O2/a-SiO2 with 4.1 surface OH groups per nm², coverage 0.69 per nm², intact by HSE06-D3//r2SCAN+rVV10 (remark: the same calculation in r2SCAN+rVV10 missed its lab check; one small patch, and a learned potential made the glass; the surface is metastable, as it has a lower form) => adsorption energy (negative if bound) -0.17 eV